orthorhombic gadolinium tungstate in Pbcn by r2SCAN meta-GGA → modulus of the Gd atomic spin moment with SO coupling 6.83 μ_B
tetragonal USbTe in P4/nmm by r2SCAN+rVV10 → modulus of the U atomic spin moment with SO coupling 2.44 μ_B, total spin magnetic moment with spin-orbit coupling 2.58 μB per formula unit
rhombohedral Fe6NiPt12 in R-3 by r2SCAN meta-GGA → modulus of the Fe atomic spin moment with SO coupling 3.37 μ_B, modulus of the Ni atomic spin moment with SO coupling 0.90 μ_B, modulus of the Pt atomic spin moment with SO coupling 0.38 μ_B, total spin magnetic moment with spin-orbit coupling 24.85 μB per formula unit
tetragonal MgRuTaO6 in P4_2nm by r2SCAN meta-GGA → modulus of the Ru atomic spin moment with SO coupling 1.54 μ_B
monoclinic Cd2FeIrO6 in P2_1/c by r2SCAN+U → modulus of the Fe atomic spin moment with SO coupling 3.93 μ_B, modulus of the Ir atomic spin moment with SO coupling 0.64 μ_B
tetragonal MnRu3Ir12 in P4/mmm by r2SCAN meta-GGA → modulus of the Mn atomic spin moment with SO coupling 3.52 μ_B, total spin magnetic moment with spin-orbit coupling 2.80 μB per formula unit
monoclinic Na2AcIrO6 in P2_1/c by r2SCAN meta-GGA → modulus of the Ir atomic spin moment with SO coupling 0.64 μ_B
monoclinic Na3US4 in P2/c by r2SCAN meta-GGA → modulus of the U atomic spin moment with SO coupling 1.08 μ_B